DFT results

According to r2SCAN ΔSCF, Zn on Ga's site next to interstitial F in wurtzite GaN in P63mc (charge 0, atom: F with 1 N at 1.53 Å and 1 Zn at 1.94 Å, part of the defect) (remark: such values missed their lab check, which had only other elements) has a core-level F 1s binding-energy shift (relative to F on N's site at charge +2) of -0.92 eV, an initial-state part of the F 1s shift (relative to F on N's site at charge +2) of -0.61 eV and a final-state (screening) part of the F 1s shift (relative to F on N's site at charge +2) of -0.31 eV.
At the RPBE//rev-vdW-DF2 level, the reaction CH3C(O)2CHC(CH3)O* → CH3C(O)2CHC(CH2)O* + H* on Rh(100) shows an activation barrier from the adsorbed reactant of 0.31 eV.